Compound	Symmetry	Functional	Result
Ba2NiF6	Cmce	r²SCAN+U	cell volume per atom 17.6 A^3/atom
Mn(O2)F4	P-1	r²SCAN+rVV10	elastic stiffness C11 152 GPa; elastic stiffness C12 20.1 GPa; elastic stiffness C13 11.7 GPa; elastic stiffness C22 30.3 GPa; elastic stiffness C23 10.9 GPa; elastic stiffness C33 19.4 GPa
LaPdSb3	Pbcm	r²SCAN+rVV10	Fermi-level DOS projected onto La 5d orbitals (per eV per La atom) 0.15; Fermi-level DOS projected onto La 4f orbitals (per eV per La atom) 0.060; Fermi-level DOS projected onto Pd 4d orbitals (per eV per Pd atom) 0.14; Fermi-level DOS projected onto Sb 5s orbitals (per eV per Sb atom) 0.030; Fermi-level DOS projected onto Sb 5p orbitals (per eV per Sb atom) 0.23
SrOsO5	Cc	DFT-r2SCAN	cell volume per atom 14.4 A^3/atom
MgAu2Al	P63/mmc	DFT-r2SCAN	calculated E_gap 0.00 eV
Ca2ScPd9	P4/mmm	DFT-r2SCAN	ρλ figure of merit along the worst transport axis 15.0 ×10⁻¹⁶ Ω m²
Cs2KCmF6	P-1	DFT-r2SCAN	ΔE to next VB (same spin) 0.00 eV; energy separation between the spin-up and spin-down valence-band maxima 2.72 eV
C6H7NO3	P21/m	r²SCAN+rVV10 shifted to the HSE06 gap	index of refraction along b at a wavelength of 589 nm 1.50; n (λ = 589 nm, E at 27° to a) 1.78; refractive index n for 589 nm light polarised at 25° to the c axis 1.87